DFT results

DFT (r2SCAN) gives Ba2Pt4SnGe3 (P-4m2) a n(Sn 5p) per atom summed over filled states of 2.8, a centre of gravity of the occupied Sn 5p states with respect to the Fermi energy of -3.30 eV, a n(Ge 4s) per atom summed over filled states of 1.6, a centre of gravity of the occupied Ge 4s states with respect to the Fermi energy of -8.71 eV, a n(Ge 4p) per atom summed over filled states of 3.0 and a centre of gravity of the occupied Ge 4p states with respect to the Fermi energy of -3.47 eV.
DFT (r2SCAN) gives TiVPtZn (F-43m) a n(Ti 3d) per atom summed over filled states of 3.0, a centre of gravity of the occupied Ti 3d states with respect to the Fermi energy of -2.65 eV, a n(V 3d) per atom summed over filled states of 4.0, a centre of gravity of the occupied V 3d states with respect to the Fermi energy of -2.10 eV, a n(Pt 5d) per atom summed over filled states of 9.0 and a centre of gravity of the occupied Pt 5d states with respect to the Fermi energy of -4.56 eV.
DFT (r2SCAN) gives LaPd6Ga4 (P-6m2) a n(Ga 4s) per atom summed over filled states of 1.2, a centre of gravity of the occupied Ga 4s states with respect to the Fermi energy of -6.76 eV, a n(Ga 4p) per atom summed over filled states of 2.1 and a centre of gravity of the occupied Ga 4p states with respect to the Fermi energy of -3.47 eV.
DFT (r2SCAN) predicts that Nb2Cr2C3 (C2/m) has a n(Nb 4d) per atom summed over filled states of 4.0, a n(Cr 3d) per atom summed over filled states of 5.0, a centre of gravity of the occupied Cr 3d states with respect to the Fermi energy of -2.85 eV, a n(C 2p) per atom summed over filled states of 3.2 and a centre of gravity of the occupied C 2p states with respect to the Fermi energy of -4.73 eV.
r²SCAN+rVV10 predicts that RbK3In2Br6 (C2/m) has a n(In 5p) per atom summed over filled states of 0.8, a n(Br 4p) per atom summed over filled states of 5.6 and a Br 4p-band center vs. VBM (occupied states) of -1.89 eV.
DFT (r2SCAN) gives Sr2ScTeO6 (R-3) a n(O 2p) per atom summed over filled states of 5.0 and a centre of gravity of the occupied O 2p states with respect to the Fermi energy of -4.73 eV.
DFT (r2SCAN) predicts that Nb2Ru2BiAs (Pm) has a n(Bi 6p) per atom summed over filled states of 3.4, a Bi 6p-band center vs. VBM (occupied states) of -3.58 eV, a n(As 4s) per atom summed over filled states of 1.5, an As 4s-band center vs. VBM (occupied states) of -11.61 eV, a n(As 4p) per atom summed over filled states of 3.6 and an As 4p-band center vs. VBM (occupied states) of -3.89 eV.
DFT (r2SCAN) predicts that SrPtGa2 (Cmcm) has a n(Pt 5d) per atom summed over filled states of 9.1, a centre of gravity of the occupied Pt 5d states with respect to the Fermi energy of -3.51 eV, a n(Ga 4s) per atom summed over filled states of 1.3, a centre of gravity of the occupied Ga 4s states with respect to the Fermi energy of -6.42 eV, a n(Ga 4p) per atom summed over filled states of 2.3 and a centre of gravity of the occupied Ga 4p states with respect to the Fermi energy of -2.71 eV.
DFT (r2SCAN) predicts that Mg5AgZn4 (P4/mmm) has a n(Ag 4d) per atom summed over filled states of 9.9, a centre of gravity of the occupied Ag 4d states with respect to the Fermi energy of -5.58 eV, a n(Zn 3d) per atom summed over filled states of 10 and a centre of gravity of the occupied Zn 3d states with respect to the Fermi energy of -7.71 eV.
DFT (r2SCAN) predicts that Mg2Ir2Al3 (C2/m) has a n(Ir 5d) per atom summed over filled states of 8.4, a centre of gravity of the occupied Ir 5d states with respect to the Fermi energy of -2.94 eV, a n(Al 3p) per atom summed over filled states of 2.4 and a centre of gravity of the occupied Al 3p states with respect to the Fermi energy of -3.71 eV.
DFT (r2SCAN) gives Hf5BN4 (I4/m) a n(Hf 5d) per atom summed over filled states of 2.5, a centre of gravity of the occupied Hf 5d states with respect to the Fermi energy of -4.42 eV, a n(B 2p) per atom summed over filled states of 2.6, a centre of gravity of the occupied B 2p states with respect to the Fermi energy of -2.96 eV, a n(N 2p) per atom summed over filled states of 4.1 and a centre of gravity of the occupied N 2p states with respect to the Fermi energy of -5.50 eV.
r²SCAN+rVV10 gives C12H9Cl5FeN3P3 (P21/m) a n(Fe 3d) per atom summed over filled states of 6.7, a Fe 3d-band center vs. VBM (occupied states) of -0.57 eV, a n(C 2p) per atom summed over filled states of 2.8, a C 2p-band center vs. VBM (occupied states) of -5.07 eV, a n(P 3p) per atom summed over filled states of 1.5 and a P 3p-band center vs. VBM (occupied states) of -7.67 eV.
DFT (r2SCAN) predicts that Hf3Nb2Ga3 (P63/mcm) has a n(Hf 5d) per atom summed over filled states of 2.9, a centre of gravity of the occupied Hf 5d states with respect to the Fermi energy of -1.60 eV, a n(Nb 4d) per atom summed over filled states of 4.2, a centre of gravity of the occupied Nb 4d states with respect to the Fermi energy of -1.80 eV, a n(Ga 4s) per atom summed over filled states of 1.0 and a centre of gravity of the occupied Ga 4s states with respect to the Fermi energy of -6.66 eV.
r²SCAN+rVV10 gives Cs2K3CuSb2 (R-3m) a n(Sb 5s) per atom summed over filled states of 1.7, a Sb 5s-band center vs. VBM (occupied states) of -7.75 eV, a n(Sb 5p) per atom summed over filled states of 4.7 and a Sb 5p-band center vs. VBM (occupied states) of -0.77 eV.
r²SCAN+rVV10 gives MgAtBr (C2/m) a n(At 6p) per atom summed over filled states of 5.6, an At 6p-band center vs. VBM (occupied states) of -1.57 eV, a n(Br 4p) per atom summed over filled states of 5.7 and a Br 4p-band center vs. VBM (occupied states) of -3.01 eV.
DFT (r2SCAN) gives La5Pd2As (I4/mcm) a n(As 4s) per atom summed over filled states of 1.6, a centre of gravity of the occupied As 4s states with respect to the Fermi energy of -10.78 eV, a n(As 4p) per atom summed over filled states of 3.8 and a centre of gravity of the occupied As 4p states with respect to the Fermi energy of -2.87 eV.
DFT (r2SCAN) predicts that CaMg2Si2 (I4/mmm) has a n(Si 3p) per atom summed over filled states of 4.1 and a centre of gravity of the occupied Si 3p states with respect to the Fermi energy of -2.90 eV.
DFT (r2SCAN) gives La3Ge4 (Immm) a n(La 5d) per atom summed over filled states of 2.2, a centre of gravity of the occupied La 5d states with respect to the Fermi energy of -2.01 eV, a n(La 4f) per atom summed over filled states of 0.1, a centre of gravity of the occupied La 4f states with respect to the Fermi energy of -1.56 eV, a n(Ge 4s) per atom summed over filled states of 1.3 and a centre of gravity of the occupied Ge 4s states with respect to the Fermi energy of -8.66 eV.
DFT (r2SCAN) predicts that BaRh3Ge6 (Cmcm) has a n(Ge 4p) per atom summed over filled states of 2.6 and a centre of gravity of the occupied Ge 4p states with respect to the Fermi energy of -3.49 eV.
r²SCAN+rVV10 predicts that HgBi2 (I4/mmm) has a n(Hg 5d) per atom summed over filled states of 9.9, a centre of gravity of the occupied Hg 5d states with respect to the Fermi energy of -7.23 eV, a n(Bi 6s) per atom summed over filled states of 1.9, a centre of gravity of the occupied Bi 6s states with respect to the Fermi energy of -10.99 eV, a n(Bi 6p) per atom summed over filled states of 3.3 and a centre of gravity of the occupied Bi 6p states with respect to the Fermi energy of -2.80 eV.
DFT (r2SCAN) predicts that LaRh4O8 (C2/m) has a n(O 2p) per atom summed over filled states of 4.8 and a centre of gravity of the occupied O 2p states with respect to the Fermi energy of -4.54 eV.
r²SCAN+rVV10 predicts that AgIn4GaSe8 (P-42m) has a n(Ag 4d) per atom summed over filled states of 9.8, an Ag 4d-band center vs. VBM (occupied states) of -2.95 eV, a n(In 5s) per atom summed over filled states of 1.0, an In 5s-band center vs. VBM (occupied states) of -6.25 eV, a n(In 5p) per atom summed over filled states of 1.6 and a n(Ga 4s) per atom summed over filled states of 1.0.
DFT (r2SCAN) predicts that NiPt2Sn4 (C2/m) has a n(Sn 5p) per atom summed over filled states of 2.5 and a centre of gravity of the occupied Sn 5p states with respect to the Fermi energy of -3.36 eV.
DFT (r2SCAN) gives Cu3Au-type Ni3In a n(Ni 3d) per atom summed over filled states of 8.9, a centre of gravity of the occupied Ni 3d states with respect to the Fermi energy of -1.76 eV, a n(In 5s) per atom summed over filled states of 1.3, a centre of gravity of the occupied In 5s states with respect to the Fermi energy of -6.68 eV, a n(In 5p) per atom summed over filled states of 2.5 and a centre of gravity of the occupied In 5p states with respect to the Fermi energy of -4.06 eV.